Simulation summary

Compound; Case; Theory; d_min(Cl_molecule–Ru_surface) [angstrom]; d_min(Mo_molecule–Ru_surface) [angstrom]; d_min(Mo_molecule–O_surface) [angstrom]; z-position of the precursor Mo relative to the top heavy atom of the undisturbed layer [angstrom]; Bader net charge of the adsorbate [e]
Ru(0001) surface covered by a quarter monolayer of oxygen on hcp sites in a (2×2) pattern; "MoCl5 adsorbed on a full inhibitor layer of (dimethylamino)trimethylsilane (bound by SiMe3(NMe2) → SiC3H9* + C2H6N*; 1.1 per nm²), less one molecule per cell,, cell footprint 1.76 nm²"; r2SCAN+rVV10; 2.42; 2.76; 2.08; -1.0; -0.86